Simulation summary

Task: estimate the MS-PBEl result for Hf$_3$ZrIn$_3$ (P6$_3$/m, hexagonal).
Answer: density of states N(E) averaged over approximately E$_F$ ± 0.4 eV 0.709 states/eV per atom

Task: estimate the DFT-r2SCAN result for a phosphorus-for-nitrogen substitution (P$_{N}$) (next to 2 Fe) in Ca$_2$FeN$_2$ (C2/m, monoclinic) (sublattice concentration 1/12) (remark: not the ground state; doubtful: the run may have ended in a false, metastable or unconverged electronic or spin state).
Answer: density of states N(E) averaged over approximately E$_F$ ± 0.4 eV 0.247 states/eV per atom, spin polarization P close to the Fermi level -31.32 %, net spin magnetisation per cell 12.65 Bohr magnetons and highest spin moment of any atom 1.967 Bohr magnetons